r²SCAN+rVV10 gives rhombohedral Cl6Cs2InLu (space group R-3, rhombohedral) an energy of formation of -2.24 eV/atom.